[r²SCAN] CoSn intermetallic [P6/mmm, No. 191], slip by 1/3[11-20] on (0001), slip between atomic layers separated by 2.10 Å (remark: not checked against measurements; a lower, probably false magnetic state was set aside): unstable stacking fault energy (relaxed only along the normal) = 1306 mJ/m², fraction of the slip at the energy's maximum (relaxed only along the normal) = 0.33